Calculated properties

Calculations on the sodium calcium arsenide NaCaAs [F$\bar{4}$3m] with r²SCAN+rVV10 yield a m*$_{DOS}$ (electrons) of 1.3 mₑ, an effective density of states in the conduction band at 300 K of 3.6e+19 cm⁻³, an energy of the next conduction band above the lowest one of 1.80 eV, an effective hole mass of 3.4 mₑ, a hole density-of-states effective mass of 23 mₑ and an effective DOS N$_v$ (T = 300 K) of 2.7e+21 cm⁻³.

With r²SCAN+U, we obtain for the rubidium calcium nickel fluoride Rb$_2$CaNiF$_6$ [Fm$\bar{3}$m] a m*$_{DOS}$ (electrons) of 47 mₑ, an effective density of states in the conduction band at 300 K of 8.1e+21 cm⁻³, an energy separation to the next conduction band of the same spin of 0.00 eV, an effective hole mass of 36 mₑ, a hole density-of-states effective mass of 36 mₑ and an effective DOS N$_v$ (T = 300 K) of 5.5e+21 cm⁻³.

Calculations on Rb$_2$NaBO$_3$ [C2] with r²SCAN yield a m*$_{DOS}$ (electrons) of 0.49 mₑ, an effective density of states in the conduction band at 300 K of 8.6e+18 cm⁻³, an energy of the next conduction band above the lowest one of 2.21 eV, a hole density-of-states effective mass of 31 mₑ, an effective DOS N$_v$ (T = 300 K) of 4.3e+21 cm⁻³ and an energy spacing of the two uppermost valence bands of 0.01 eV.

Calculations on LuRhF7 [P21] with r²SCAN yield a m*$_{DOS}$ (electrons) of 9.2 mₑ, an effective density of states in the conduction band at 300 K of 7e+20 cm⁻³, an energy separation to the next conduction band of the same spin of 0.00 eV, a separation between E$_c$↑ and E$_c$↓ of 1.96 eV, an effective hole mass of 23 mₑ and a hole density-of-states effective mass of 9.1 mₑ.

With r²SCAN+U, we obtain for the strontium zinc cobalt oxide Sr$_3$ZnCoO$_6$ [C2/c] a m*$_{DOS}$ (electrons) of 8.9 mₑ, an effective density of states in the conduction band at 300 K of 6.7e+20 cm⁻³, an energy separation to the next conduction band of the same spin of 0.27 eV, an effective hole mass of 2.9 mₑ, a hole density-of-states effective mass of 5.1 mₑ and an effective DOS N$_v$ (T = 300 K) of 2.9e+20 cm⁻³.

With r²SCAN+rVV10, we obtain for KNa2Sb [Fm-3m] a m*$_{DOS}$ (electrons) of 0.14 mₑ, an effective density of states in the conduction band at 300 K of 1.3e+18 cm⁻³, an energy of the next conduction band above the lowest one of 1.56 eV, an effective hole mass of 0.90 mₑ, a hole density-of-states effective mass of 1.7 mₑ and an effective DOS N$_v$ (T = 300 K) of 5.6e+19 cm⁻³.

With r²SCAN+U, we obtain for the strontium nickel tungsten oxide Sr$_2$NiWO$_6$ [C2/m] a m*$_{DOS}$ (electrons) of 6.1 mₑ, an effective density of states in the conduction band at 300 K of 3.8e+20 cm⁻³, an energy separation to the next conduction band of the same spin of 0.05 eV, an effective hole mass of 3.6 mₑ, a hole density-of-states effective mass of 4.9 mₑ and an effective DOS N$_v$ (T = 300 K) of 2.7e+20 cm⁻³.

Calculations on the cesium thallium strontium chloride CsTl$_2$SrCl$_5$ [Immm] with r²SCAN+rVV10 yield a m*$_{DOS}$ (electrons) of 4.6 mₑ, an effective density of states in the conduction band at 300 K of 2.5e+20 cm⁻³, an energy of the next conduction band above the lowest one of 0.04 eV, an effective hole mass of 1.2 mₑ, a hole density-of-states effective mass of 1.8 mₑ and an effective DOS N$_v$ (T = 300 K) of 6.3e+19 cm⁻³.